Computed values

1. chalcopyrite zinc tin nitride: vdW-DF3-opt1 (remark: doubtful: the gap is so narrow that the bands may be crossed or inverted) calculated Eg 0.03 eV
2. NiAs-type aluminum phosphide: HSE12s calculated Eg 0.00 eV [lab value: AlP (phase not stated): band gap 2.5 eV (rounded value)]
3. Fe2TlNaO4 (#5): PBE0 calculated Eg 3.91 eV
4. In7P2As3Sb2 (#160), -2.25% axial strain along [1-100] at fixed cross-section: HSE calculated Eg 0.00 eV
5. antiperovskite PbSr3O, -1% equibiaxial strain in (110): HISS+SOC (remark: doubtful: the k-points may have missed a band edge, or a crossing of bands) calculated Eg 0.16 eV
6. ordered Mg0.5Zn0.25Cd0.25Se (#8), +2% equibiaxial strain in (010): LDA+U calculated Eg 1.22 eV
7. ditantalum nitride (Ta2N) (#194), same cell size and shape as Re2N: r²SCAN calculated Eg 0.00 eV [lab value: unstrained Ta2N (phase not stated): band gap 0 eV (metallic, no gap)]
8. AlNaPH (#186): GGA-PBEsol calculated Eg 2.17 eV
9. ordered Hf2.5Zr0.5C (#12): HSE calculated Eg 0.00 eV
10. MnCu2SiSe4 (#121): PBEsol+SOC calculated Eg 0.41 eV
11. monoclinic nickel diphosphide: WC calculated Eg 0.32 eV [lab value: band gap 0.5 eV (monoclinic, polycrystal, thermal gap, extrapolated to 0 K, resistivity versus temperature)]
12. Co3IrRu2Ta2 (#12): HISS+SOC calculated Eg 0.00 eV